r2SCAN predicts that a Ni interstitial (Ni$_{i}$) in Si$_2$CN$_4$ (#41) has a d$_{min}$(Ni–N), q = +2 of 2.08 angstrom, a d$_{min}$(Ni–N), q = +1 of 2.06 angstrom, a d$_{min}$(Ni–N), q = 0 of 1.90 angstrom, a d$_{min}$(Ni–C), q = -1 of 1.82 angstrom, a d$_{min}$(Ni–C), q = -2 of 1.87 angstrom and a d$_{min}$(Ni–C), q = -3 of 1.81 angstrom.